Computed values

Task: estimate the HSE06 hybrid DFT result for Ca2 Ga4 Si1 Zn3 (C222).
Answer: average DOS within approximately ±0.4 eV of the Fermi level 0.204 states/eV per atom

Task: estimate the HSEsol result for Pd16Al15Ga (Fm-3m).
Answer: average DOS within approximately ±0.4 eV of the Fermi level 0.284 states/eV per atom

Q: What does HSE06 hybrid DFT give for a neutral vacant tungsten site (site 3 of 6) in ordered Hf0.5Ti0.5W7 (Cmmm) (32-atom simulation cell)?
A: The average DOS within approximately ±0.4 eV of the Fermi level is 0.440 states/eV per atom.

Q: What does SOGGA give for lithium-site lead in Li3 Mg1 (Pm-3m) (site fraction 1/24)?
A: The average DOS within approximately ±0.4 eV of the Fermi level is 0.436 states/eV per atom.

Task: estimate the DFT (PBEsol) result for yttrium-site lutetium in Cu1 O4 Y2 (Cmce) (site fraction 1/8).
Answer: average DOS within approximately ±0.4 eV of the Fermi level 0.152 states/eV per atom

Task: estimate the HSE06 hybrid DFT result for Cd substituting for Ga (site 1 of 2) in Cu11Ga3 (Pm) (1 in 6).
Answer: average DOS within approximately ±0.4 eV of the Fermi level 0.240 states/eV per atom

Q: What does HSE06 hybrid DFT give for Al2 Co1 Ti2 (I4mm)?
A: The average DOS within approximately ±0.4 eV of the Fermi level is 0.477 states/eV per atom.

Task: estimate the DFT (PBEsol) result for ruthenium-site copper in Ge3 Ru1 Sr1 (I4mm) (site fraction 1/5).
Answer: average DOS within approximately ±0.4 eV of the Fermi level 0.456 states/eV per atom

Q: What does optB88-vdW give for Ir1 Ru7 Si8 (Fmmm) (remark: doubtful)?
A: The average DOS within approximately ±0.4 eV of the Fermi level is 0.355 states/eV per atom.

Q: What does r2SCAN+D3(BJ)-ATM give for a neutral vacant oxygen site in Al1 O1 Zr6 (R-3) (32-atom simulation cell)?
A: The average DOS within approximately ±0.4 eV of the Fermi level is 0.887 states/eV per atom.

Task: estimate the DFT (PBEsol) result for a neutral vacant osmium site in Os1 Si3 Th1 (I4mm) (25-atom simulation cell).
Answer: average DOS within approximately ±0.4 eV of the Fermi level 0.420 states/eV per atom

Q: What does r2SCAN+SOC give for a neutral vacant zinc site (site 2 of 2) in Ag1 Pt12 Zn3 (P4/mmm) (32-atom simulation cell)?
A: The average DOS within approximately ±0.4 eV of the Fermi level is 0.765 states/eV per atom.

Task: estimate the r2SCAN+D3(BJ)-ATM result for a neutral vacant carbon site (next to 4 Nb and 2 Ta) in C3 Nb4 Ta1 V1 (P1) (36-atom simulation cell) (remark: doubtful: the average over energy may be far from the value at the Fermi level itself, and can even change the other way).
Answer: average DOS within approximately ±0.4 eV of the Fermi level 0.464 states/eV per atom

Task: estimate the DFT (PBEsol) result for Mn substituting for Sn (site 2 of 2) in FeSn2 (Fmmm) (1 in 24).
Answer: average DOS within approximately ±0.4 eV of the Fermi level 0.574 states/eV per atom, spin polarization near the Fermi level 1.17 %, net spin magnetic moment per cell 4.296 Bohr magnetons and max. atomic spin moment ms 3.813 Bohr magnetons

Q: What does HSE06 hybrid DFT give for sulfur-site arsenic (next to 3 Cu and 1 Ge) in copper germanium sulfide (Cu2GeS3) (Imm2) (site fraction 1/15)?
A: The average DOS within approximately ±0.4 eV of the Fermi level is 0.105 states/eV per atom.

Q: What does DFT (PBEsol) give for C1 Ca1 La2 Sn1 (Cmmm)?
A: The average DOS within approximately ±0.4 eV of the Fermi level is 0.352 states/eV per atom.

Q: What does vdW-DF-C09 give for Ir1 Rh1 Ta6 (Pm-3)?
A: The average DOS within approximately ±0.4 eV of the Fermi level is 0.626 states/eV per atom.

Task: estimate the r2SCAN meta-GGA result for a neutral vacant scandium site (next to 2 Ir) in In4 Ir1 Pt1 Sc2 (Amm2) (24-atom simulation cell).
Answer: average DOS within approximately ±0.4 eV of the Fermi level 0.473 states/eV per atom

Q: What does DFT (PBEsol) give for gallium-site tin (5-fold site) in Al4 Ga3 La2 Zn1 (P-4m2) (site fraction 1/12)?
A: The average DOS within approximately ±0.4 eV of the Fermi level is 0.419 states/eV per atom.

Task: estimate the HSE06 hybrid DFT result for Cd substituting for Al in LaYPd4Al2 (P-6m2) (1 in 8).
Answer: average DOS within approximately ±0.4 eV of the Fermi level 0.417 states/eV per atom

Task: estimate the mBEEF result for nitrogen-site carbon (site 1 of 2) in N6 Ru1 Ti3 Zr2 (C2/m) (4.17% C doping) (remark: doubtful: the cells may differ in a second way, such as a distortion that only some of them made, so their differences needn't come from the stated change).
Answer: average DOS within approximately ±0.4 eV of the Fermi level 0.470 states/eV per atom

Q: What does r2SCAN meta-GGA give for a neutral vacant gold site (site 3 of 5) in Au5 Ca4 Si3 (Cm) (36-atom simulation cell) (remark: doubtful: the average over energy may be far from the value at the Fermi level itself, and can even change the other way)?
A: The average DOS within approximately ±0.4 eV of the Fermi level is 0.308 states/eV per atom.

Q: What does DFT (PBEsol) give for a neutral vacant gold site in Au1 Cu4 Rh1 (F-43m) (24-atom simulation cell)?
A: The average DOS within approximately ±0.4 eV of the Fermi level is 0.502 states/eV per atom.

Q: What does SCAN+rVV10 give for Ag substituting for Pt in Pt2B (P63/mmc) (1 in 16)?
A: The average DOS within approximately ±0.4 eV of the Fermi level is 0.444 states/eV per atom.

Task: estimate the r2SCAN+SOC result for scandium-site molybdenum in S1 Sc1 Zr1 (P4/nmm) (site fraction 1/8).
Answer: average DOS within approximately ±0.4 eV of the Fermi level 0.753 states/eV per atom

Task: estimate the DFT-LDA result for Sb substituting for Sn (site 3 of 3) in Sn5Te7 (P-3m1) (20% Sb).
Answer: average DOS within approximately ±0.4 eV of the Fermi level 0.500 states/eV per atom

Task: estimate the r2SCAN meta-GGA result for a neutral vacant selenium site (site 2 of 4) in Pt3 Se8 Ti1 (P-3m1) (36-atom simulation cell) (remark: doubtful: the average over energy may be far from the value at the Fermi level itself, and can even change the other way).
Answer: average DOS within approximately ±0.4 eV of the Fermi level 0.290 states/eV per atom

Task: estimate the r2SCAN meta-GGA result for carbon-site nitrogen in a sheet of C2 F3 Sc4 (site fraction 1/8).
Answer: average DOS within approximately ±0.4 eV of the Fermi level 0.292 states/eV per atom

Task: estimate the HSE06 hybrid DFT result for palladium-site platinum (site 6 of 7) in B2 Pd13 (P-1) (site fraction 1/26).
Answer: average DOS within approximately ±0.4 eV of the Fermi level 0.608 states/eV per atom

Task: estimate the HSE06 hybrid DFT result for Cr substituting for V in TaVGe (P-62m) (1 in 9).
Answer: average DOS within approximately ±0.4 eV of the Fermi level 0.200 states/eV per atom, spin polarization near the Fermi level 0.50 %, net spin magnetic moment per cell 13.28 Bohr magnetons and max. atomic spin moment ms 3.191 Bohr magnetons

Q: What does r2SCAN+D3(BJ)-ATM give for Ba1 F1 Ga1 Sb1 (P4/nmm)?
A: The average DOS within approximately ±0.4 eV of the Fermi level is 0.172 states/eV per atom.

Q: What does r2SCAN meta-GGA give for Co5 Ga6 Ni1 (Cmmm)?
A: The average DOS within approximately ±0.4 eV of the Fermi level is 0.429 states/eV per atom, the spin polarization near the Fermi level is 16.56 % and the max. atomic spin moment ms is 0.779 Bohr magnetons.